## m-HfO2, defect pair of carbon at the oxygen position and sulfur at the oxygen position (C_O–S_O)
r²SCAN results
remark: the host may rearrange around C_O–S_O(+8); C_O–S_O(+8) may not be converged; C_O–S_O(+6) may not be converged; a level of C_O–S_O may be missing
transition level above valence band (+8/+6): -0.09 eV